At the DD-RSH-CAM level, Pd_Ga in luzonite Ga0.75Al0.25As (space group P-43m, No. 215) (an ordered alloy) shows a shortest Pd–As separation, defect charge -2 of 2.44 angstrom and a Pd off-site displacement, q = -2 of 0.00 angstrom.